| Compound | Space group | Case | Functional | Result |
|---|---|---|---|---|
| CaCd2P2 | P-3m1, #164 | - | HSE06 | valence band complexity factor N_v*K* from HSE06 1.4; HSE06 hole effective mass along the lightest direction 0.50 m0; largest principal hole effective mass (HSE06) 0.59 m0; smallest HSE06 direct gap between the top two valence bands near the band edge 0.02 eV; assured valence-band Fermi surface complexity factor N_v*K* from HSE06 1.4; assured HSE06 hole DOS effective mass 0.68 m0 |
| C2Sc3 | R-3m, #166 | - | r2SCAN+rVV10 | mass per unit volume 3.17 g cm⁻³; energy relative to competing phases 52 meV atom⁻¹; E_coh 6.21 eV per atom; DOS(E_F) 0.26 per eV per atom |
| GaNZr3 | Cmcm, #63 | temperature: 1600 | PET-MAD | difference between the highest and lowest coefficients of linear thermal expansion along the lattice axes over 300–1600 K, from molecular dynamics with a universal machine-learning interatomic potential 4.9 ppm/K |
| Ba3NiRu2O9 | P63/mmc | - | r2SCAN | volume per atom 13.4 Å³/atom |